First-principles data

When bcc Ti is calculated with MEAM (force field), the total energy relative to the hexagonal close-packed (A3) phase is 23.82 meV/atom.